First-principles data

compound & system & theory & q$_{IAO}$(central Zn) [e] & intrinsic atomic orbital (IAO) charge of the departing oxygen [e] \\
\hline
the third transition state in the aqueous cleavage of the Zn-O bond of Zn(OH)(H2O)2-OGa(OH)2(H2O) (a cluster model of an oxide of In, Ga, Zn or Sn, such as IGZO or ITO) by oxalic acid & 3 further explicit waters, etchant at 1 mol/L, a path on which the metal first binds the new group; at this point: Zn-O breaks & ωB97M-V/SMD//B3LYP-D4 & 1.57 & -0.91 \\